First-principles data

According to PET-MAD-S 1.6 (machine-learned potential), AgCsTe in P-6m2 has a mean atomic volume of 37.8 A^3/atom.

According to DFT-r2SCAN, AlGaN2 in R3m (-0.8% biaxial strain in the (0001) plane) has a mean atomic volume of 10.8 A^3/atom.

At the DFT-r2SCAN level, La2Ni3Ge in P-6m2 shows a mean atomic volume of 20.1 A^3/atom.

At the optPBE-vdW level, AlZn2AgTe4 in I-42m shows a mean atomic volume of 30.9 A^3/atom.